Computed values

Within DFT (PBE), Br substituting for Cl (next to 2 Li and 4 Na) in Na4Li2MnCl8 (I4/mmm) (1 in 16) is found to have a net spin magnetization integrated over the cell of 10 μ_B and a largest atomic spin magnetic moment of 4.373 μ_B.